| Crystal | Symmetry | Method | Cell parameter a [angstrom] | Unit-cell edge length c [angstrom] | Density [g/cm³] | Average nearest-neighbor distance ⟨dNN⟩ [angstrom] | min. Ag–1NN distance [angstrom] | Longest Ag–neighbour distance in the first coordination sphere [angstrom] |
|---|---|---|---|---|---|---|---|---|
| rhombohedral Ag2PtF6 (silver platinum fluoride) | R-3, #148 | r2SCAN meta-GGA | 6.053 | 12.07 | 6.824 | 2.057 | 2.439 | 2.629 |